Simulation summary

Within r2SCAN-D4//ωB97X-D3(BJ), gaseous SiClBr2I (name: dibromochloroiodosilane) (remark: not checked against measurements) is found to have a vertical electron affinity of 0.31 eV, an adiabatic electron affinity of 1.56 eV and an anion vertical detachment energy of 2.84 eV.